{"compound": "Al3PAs2", "space_group": "P3m1, No. 156", "system": "-2% uniaxial strain along [11-20]", "method": "AM05", "calculated smallest direct gap [eV]": 1.891}
{"compound": "LiLa3In4", "space_group": "I4mm, No. 107", "method": "SevenNet-0 (machine-learned potential)", "bulk modulus [GPa]": 42}
{"compound": "Bi4Sb2Se9", "system": "two-dimensional (2D) nanosheet", "method": "PBEsol", "mean distance to the nearest neighbour [Å]": 2.843, "height between the outermost atoms [Å]": 7.021, "lattice constant a [Å]": 4.071, "lattice constant b [Å]": 21.20, "mean distance from the Se site to its first shell of neighbours [Å]": 2.926}
{"compound": "TiMo3S6Se2", "system": "two-dimensional (2D) nanosheet, +3% biaxial strain in its plane", "method": "GFN1-xTB (tight binding)", "energy relative to the unstrained cell [meV/atom]": 13.93, "mean in-plane stress, positive in tension [N/m]": 2.274}
{"compound": "TaW2Mo2C5", "space_group": "P-6m2, No. 187", "system": "P-6m2 order with 13% unlike pairs", "method": "LDA", "density of states within about 0.4 eV of the Fermi level [states/eV per atom]": 0.295}
{"compound": "Ca3Au8", "space_group": "Im-3m, No. 229", "system": "at 4.5 GPa", "method": "r2SCAN", "density of states within about 0.4 eV of the Fermi level [states/eV per atom]": 0.382}
{"compound": "Cs2YAgF6", "space_group": "Fm-3m, No. 225", "system": "+4.5% biaxial strain in the (110) plane", "method": "HSE06@PBE", "calculated smallest direct gap [eV]": 5.529}
{"compound": "Ga4Al4P3As5", "space_group": "Pm, No. 6", "system": "+0.8% uniaxial strain along [010]", "method": "PBEsol", "lattice constant a [Å]": 6.804, "lattice constant b [Å]": 3.972, "lattice constant c [Å]": 12.95, "density [g/cm³]": 4.054, "mean distance to the nearest neighbour [Å]": 2.399, "shortest distance from P to its first shell of neighbours [Å]": 2.364}